## Pb4SeS3 (Pm-3m)
GGA-PBEsol results
average volume per atom: 26.3 Å³/atom

## CsScBr2Cl (P4/mmm), +0.75% biaxial strain in the (110) plane
GGA-PBEsol results
average volume per atom: 29.3 Å³/atom

## In4S2SeTe (R3m, No. 160)
SevenNet-0+D3(BJ) (machine-learned potential) results
average volume per atom: 28.6 Å³/atom

## In4TeSe2S (P3m1)
LDA results
average volume per atom: 28.5 Å³/atom